DFT results

Σ73 (981)[-111] symmetric tilt grain boundary in fcc Cu by RPBE (remark: not checked against measurements; a lower structure may exist; the work of separation may be too high; may not be converged; may depend on the cell's size) -> work of separation per unit area 2.29 J/m²
the Σ73 (11 -3 4)[11-2] symmetric tilt grain boundary in bcc W by r2SCAN (remark: not checked against measurements) -> work of separation per unit area 5.28 J/m²